Calculated properties

* clean amorphous Al2O3 surface, surface Al atom (bonded to 3 O, and to O of the adsorbate; 0.6 Å below the adsorbate-free surface's top heavy atom) beside reacted EtOH (split into C2H5O (on Al) and H (on O)), adsorbate coverage of 0.90 per nm²: r2SCAN+rVV10 (remark: one small patch, and a learned potential made the glass; other products may be lower) minimum bond distance r_min(Al–O) 1.68 Å, maximum bond distance r_max(Al–O) 1.89 Å, distance from surface Al to the bonded O atom of the adsorbate 1.73 Å